Computed values

According to r²SCAN, amorphous N55Si45 at 3.076 g/cm³ (remark: a learned potential made the glass) has a low-frequency dielectric constant of 8.80.

According to r²SCAN, a-Ge–Sb–Se–S (26 at.% Ge, 12 at.% Sb, 43 at.% Se and 19 at.% S) (remark: a learned potential made the glass) has a low-frequency dielectric constant of 12.1.

According to r²SCAN, amorphous hafnium zirconium titanium oxide (Zr/(Hf+Zr+Ti) = 0.35, Ti/(Hf+Zr+Ti) = 0.06) (remark: a learned potential made the glass) has a low-frequency dielectric constant of 20.0.

At the r²SCAN level, a-InGeSnSiOx (In:Ge:Sn:Si = 43:22:19:16) (remark: a learned potential made the glass) shows a low-frequency dielectric constant of 11.8.

At the r²SCAN level, amorphous Ta62Ge38 oxide (remark: a learned potential made the glass) shows a low-frequency dielectric constant of 13.2.

According to r²SCAN, a-In-Sn-Zn-O (cation ratio In:Sn:Zn = 76:14:10) (remark: a learned potential made the glass) has a low-frequency dielectric constant of 15.9.

According to r²SCAN, a-Si-Mg-O-N (cation ratio Si:Mg = 78:22, N/(N+O) = 0.78) (remark: a learned potential made the glass) has a low-frequency dielectric constant of 8.98.

According to r²SCAN, a-AlSrSiOx (Al:Sr:Si = 62:33:5) (remark: a learned potential made the glass) has a low-frequency dielectric constant of 10.1.

According to r²SCAN, a-Al-La-Ba-O-N (cation ratio Al:La:Ba = 51:37:12, N/(N+O) = 0.32) (remark: a learned potential made the glass) has a low-frequency dielectric constant of 17.3.

At the r²SCAN level, a-As–Sb–Te–Se (35 at.% As, 31 at.% Sb, 13 at.% Te and 21 at.% Se) (remark: a learned potential made the glass) shows a low-frequency dielectric constant of 29.1.

According to r²SCAN, a-HfTaSiOx (Hf:Ta:Si = 60:35:5) (remark: a learned potential made the glass) has a low-frequency dielectric constant of 19.4.

According to r²SCAN, a-Hf-Al-O-N (cation ratio Hf:Al = 73:27, N/(N+O) = 0.16) (remark: a learned potential made the glass) has a low-frequency dielectric constant of 18.2.

According to r²SCAN, a-AlTiHfOx (Al:Ti:Hf = 69:24:7) (remark: a learned potential made the glass) has a low-frequency dielectric constant of 14.1.

According to r²SCAN, a-Ge–Sb–Se (47 at.% Ge, 19 at.% Sb and 34 at.% Se) (remark: a learned potential made the glass) has a low-frequency dielectric constant of 22.1.

At the r²SCAN level, amorphous Al33Ti30Hf26Ta11 oxide (remark: a learned potential made the glass) shows a low-frequency dielectric constant of 17.5.

At the r²SCAN level, a-SiAlYOx (Si:Al:Y = 66:17:17) (remark: a learned potential made the glass) shows a low-frequency dielectric constant of 6.31.

At the r²SCAN level, a-Si-Ba-Al-O-N (cation ratio Si:Ba:Al = 76:14:10, N/(N+O) = 0.16) (remark: a learned potential made the glass) shows a low-frequency dielectric constant of 6.66.

According to r²SCAN, amorphous Hf50Al36Si14 oxide (remark: a learned potential made the glass) has a low-frequency dielectric constant of 12.6.

At the r²SCAN level, a-Si-B-O-N (cation ratio Si:B = 89:11, N/(N+O) = 0.45) (remark: a learned potential made the glass) shows a low-frequency dielectric constant of 5.95.

According to r²SCAN, a-Ga–Ge–As–Se (26 at.% Ga, 38 at.% Ge, 5 at.% As and 31 at.% Se) (remark: a learned potential made the glass) has a low-frequency dielectric constant of 19.1.

According to r²SCAN, a-ZrLaBiOx (Zr:La:Bi = 70:22:8) (remark: a learned potential made the glass) has a low-frequency dielectric constant of 24.9.

According to r²SCAN, a-SiAlCaOx (Si:Al:Ca = 62:22:16) (remark: a learned potential made the glass) has a low-frequency dielectric constant of 6.21.

According to r²SCAN, a-SiMgYOx (Si:Mg:Y = 53:34:13) (remark: a learned potential made the glass) has a low-frequency dielectric constant of 7.67.

According to r²SCAN, a-SiZrAlBaOx (Si:Zr:Al:Ba = 31:24:23:22) (remark: a learned potential made the glass) has a low-frequency dielectric constant of 10.9.